Computed values

- BiAlSe₃ (bismuth aluminum selenide) in Ama2: r2SCAN+rVV10 linear pressure coefficient of Eg -71.1 meV/GPa, calculated ∂Eg/∂(ln V) 1.53 eV, calculated dE_g^dir/d ln V 4.16 eV, bulk modulus (K) 21.5 GPa